Formula, Symmetry, Theory, Remark, Highest-frequency Γ mode without LO–TO splitting [cm⁻¹]
NbOBr3, No. 12, rVV10, without LO-TO splitting, 750